First-principles data

When the Ti interstitial in 4H-CSi (4H polytype, charge +2, spin 1, about C3v symmetry, nucleus: C with 4 Si at 1.85 to 1.89 Å, 3.96 Å from the atom with the most spin, mean of 3 alike) is calculated with DD-PBE0 on HSE06 geometries, the isotropic ¹³C hyperfine coupling a is 7.87 MHz, the axial ¹³C hyperfine coupling b (A∥ = a + 2b) is 0.71 MHz and the net spin on the atom (in its Voronoi cell) is 0.012 electrons.